{"compound": "orthorhombic MoCoIr", "space_group": "Imma", "method": "PBEsol", "net magnetic moment μ [Bohr magnetons per atom]": 0.36}
{"compound": "MnFe2F9", "space_group": "C2/m", "method": "PBE+U", "net magnetic moment μ [Bohr magnetons per atom]": 1.17}